Simulation summary

Formula & Method & Remark & Bond dissociation energy (BDE) at 0 K [eV] \\
\hline
the gas-phase dissociation SnMe3(OSiMe3) → SnMe3 + OSiMe3 & ωB97M-V//ωB97X-D3(BJ) & not checked against measurements & 4.34 \\